DFT results

At the PBE0 level, ZnSiO3 [Pnma] shows an E_form of -2.15 eV/atom. Experimentally, ZnSiO3 (orthorhombic, Pbca) has a formation enthalpy of -1232 kJ/mol.
At the r²SCAN+U level, cubic Mg3VO4 [Pm-3m, No. 221] (temperature: 300, grain: 20) (remark: without scattering by spins) shows a largest principal value of the r2SCAN+U BTE lattice thermal conductivity tensor at 300 K of 44.81 W m-1 K-1, a κl,avg (300 K, isotopically pure, BTE, r²SCAN+U) of 47.10 W m-1 K-1, a κL along a at 300 K (BTE, r2SCAN+U) of 44.81 W m-1 K-1, a r2SCAN+U phonon thermal conductivity in the b direction at 300 K from the Boltzmann transport equation of 44.81 W m-1 K-1 and a c-axis lattice thermal conductivity at 300 K from the Boltzmann transport equation with r2SCAN+U of 44.81 W m-1 K-1.
At the HSE06+D3 level, orthorhombic RbTiTaO5 [Pnma, No. 62] shows an E_form of -2.92 eV/atom.
At the PBEsol level, BeZrSe [P-3m1] shows a shear modulus of elasticity of 17 GPa and a Young's modulus (Y) of 44 GPa.